scalar-relativistic ωB97M-V predicts that an isolated neutral P–Te atom pair (lowest state found, referenced to the free atoms) (remark: not checked against measurements) has an interaction energy (0.25 Å apart) of 8248.8 eV, an interaction energy (0.3 Å apart) of 5508.9 eV, an interaction energy (0.35 Å apart) of 3792.5 eV, an interaction energy (0.4 Å apart) of 2667.8 eV, an interaction energy (0.45 Å apart) of 1931.8 eV and an interaction energy (0.5 Å apart) of 1441.4 eV.

r²SCAN-D4//ωB97X-D3(BJ) predicts that the gas-phase electron-impact dissociative ionization Si3Cl8 + e⁻ → SiCl3SiCl2SiCl2⁺ (rearranged) + Cl + 2e⁻ (parent molecule: octachlorotrisilane) (remark: not checked against measurements) has a thermochemical threshold energy at 0 K of 11.47 eV.

detailed balance with unit sticking on rev-vdW-DF2 predicts that SiBr3Cl adsorbed on Si-terminated C54-TiSi2(111) (remark: this method missed its lab check on binding energies) has a log10 of the desorption rate constant in s⁻¹ (200 °C) of 12.6, a log10 of the desorption rate constant in s⁻¹ (300 °C) of 13.3 and a log10 of the desorption rate constant in s⁻¹ (400 °C) of 13.7.

HSE06 predicts that interstitial C in alpha-quartz SiO2 (space group P3221) (charge +1, spin 1/2, about C1 symmetry) (remark: a lower, rearranged state exists) has a net spin on all the C atoms of 0.22 electrons, a net spin on all the O atoms of 0.58 electrons and a net spin on all the Si atoms of 0.20 electrons.

r²SCAN with half a core hole gives an O atom (neighbours Zn at 1.93 Å (which has 4 O), Zn at 1.96 Å (2 O), Zn at 1.97 Å (5 O), In at 2.12 Å (5 O); 3.06 Å from the defect) at an O vacancy (charge 0; the missing O was bonded to 1 In and 3 Zn; nearest metals Zn at 1.4 Å, Zn at 1.8 Å, Zn at 1.9 Å, In at 2.3 Å and Zn at 3.0 Å) in amorphous In-Zn-O with In:Zn = 1:1 (spectrum broadened by 1 eV, photon energies calibrated using the experimental ZnO peak) (remark: such values missed their lab check; a learned potential made the glass) an onset of the O K-edge absorption (where the cross-section reaches 0.25 Mb) of 532.02 eV, a centroid of the O K-edge absorption (over 528 to 548 eV) of 538.97 eV, a peak energy of the O K-edge absorption (1st of 2 peaks) of 537.5 eV and a peak energy of the O K-edge absorption (2nd of 2 peaks) of 544.9 eV.

ωB97M-V//PBE0-D3(BJ) gives gaseous Ni(acac)2 (acac: acetylacetonate) (remark: spin-contaminated; a ground state's spin is unsure) a ground-state spin multiplicity of 1.

r²SCAN+rVV10 gives a c-HfO2 (111) slab in vacuum (Fm-3m, 5 cation layers) (at -3% biaxial strain, bare, held to its symmetry) (remark: not checked against measurements; keeps its phase only while its symmetry is held; the k-mesh can miss a band edge) an electron affinity (from the bulk band edge, mean of both faces) of 3.08 eV.

RPBE ΔSCF on r²SCAN+rVV10 geometries gives a surface Cu atom (bonded to 9 Cu, and to Br of the adsorbate; level with the adsorbate-free surface's top heavy atom; one of 3 alike) beside adsorbed atomic Br on clean Cu(111) (adsorbate coverage of 1.14 per nm²) a core-level Cu 2p3/2 binding energy (from the Fermi level, calibrated to one measured line) of 932.61 eV and a core-level Cu 2p3/2 binding-energy shift (relative to the substrate's own line) of -0.20 eV.

scalar-relativistic r²SCAN predicts that an isolated neutral P–Mo atom pair (lowest state found, referenced to the free atoms) (remark: not checked against measurements) has an interaction energy (0.2 Å apart) of 11393.9 eV, an interaction energy (0.25 Å apart) of 6975.2 eV, an interaction energy (0.3 Å apart) of 4566.7 eV, an interaction energy (0.35 Å apart) of 3170.3 eV, an interaction energy (0.4 Å apart) of 2278.7 eV and an interaction energy (0.45 Å apart) of 1632.0 eV.

LAK on r²SCAN geometries predicts that an H on metal at an O vacancy holding one H (charge +1) in low-density amorphous InGaZnO4 (4.75 g/cm³) (remark: such values missed their lab check, which had only other elements; a learned potential made the glass; some sites include a lasting rearrangement of the glass) has a size of the quadrupole coupling C_Q of ²H (mean over 23 sites) of 0.060 MHz, a size of the quadrupole coupling C_Q of ²H (lowest of 23 sites) of 0.030 MHz, a size of the quadrupole coupling C_Q of ²H (highest of 23 sites) of 0.085 MHz, a scatter (1σ) of the size of the quadrupole coupling C_Q of ²H (over 23 sites) of 0.015 MHz, a size of the quadrupole coupling C_Q of ²H (mean over the 7 sites where it's bonded to 1 In and 1 Ga) of 0.068 MHz and a size of the quadrupole coupling C_Q of ²H (mean over the 3 sites where it's bonded to 1 In and 1 Zn) of 0.059 MHz.

optB88-vdW//r²SCAN+rVV10 gives the reaction O-H* + Hf(NEtMe)4 → O-Hf(NEtMe)3* + HNEtMe (Hf(NEtMe)4 = tetrakis(ethylmethylamido)hafnium) on hydroxylated monoclinic ZrO2(-111), with 4.5 bridging OH per nm² (1.33 nm² cell) (remark: r2SCAN+rVV10 missed its lab check on barriers) a transition-state energy (relative to the separated reactants) of -1.91 eV.

RPBE gives the hydrogen–hydrogen complex (H_{i}–H_{i}) in 2H-tungsten disulphide (space group P63/mmc) (2H polytype, at the measured lattice, charge 0, C2h symmetry, local vibrational mode: the 3rd highest of 5, mainly a rattling of the whole H2 molecule) a harmonic wavenumber of 661 cm-1.

ωB97M-V/C-PCM//B3LYP-D4 with no outer waters and a literature proton hydration energy predicts that the aqueous equilibrium [In(C4H4O6)(H2O)4]⁺ ⇌ [In(C4H4O6)(OH)(H2O)2] + H2O + H⁺ (ligand, in any protonation state: L-tartrate) (remark: the same calculation in ωB97M-V/SMD missed its lab check) has a pKa at 25 °C of -3.9.

PBEsol predicts that CsCu4Se3 (space group P4/mmm) (crystal structure from r2SCAN) has a ballistic conductance per area (across the (001) plane) of 0.0775 ×10¹⁵ S/m², a ballistic conductance per area (across the (100) plane) of 0.275 ×10¹⁵ S/m², a ballistic conductance per area (across the (110) plane) of 0.264 ×10¹⁵ S/m², a ballistic conductance per area (across the (101) plane) of 0.261 ×10¹⁵ S/m² and a ballistic conductance per area (across the (111) plane) of 0.258 ×10¹⁵ S/m².

LC-ωPBE-D3(BJ)/SMD//B3LYP-D4 with no outer waters gives the aqueous conversion of [Zn(C3H4N2)(OH)(H2O)3]⁺ (trigonal bipyramidal, singlet, ligand bound by 1 ring N, protonated at ring N) to [Zn(C3H4N2)(OH)(H2O)2]⁺ (tetrahedral, singlet, ligand bound by 1 ring N, protonated at ring N) (balanced by liquid water; ligand, in any protonation state: pyrazole) (remark: not checked against measurements) a standard Gibbs energy change at 25 °C of -6.4 kJ/mol.

harmonic transition-state theory on r²SCAN+rVV10//rev-vdW-DF2 gives CH2(ads) → CH(ads) + H(ads) on Ir(111) at an I precoverage of 5.8 nm⁻² (simulation cell of 1.03 nm² in the surface plane) (remark: the same calculation in rev-vdW-DF2 missed its lab check on clean surfaces' barriers; the saddle is mainly another motion than the bond's breaking) a log10 of the backward rate constant in s⁻¹ (300 °C, per site at unit coverages) of 4.9.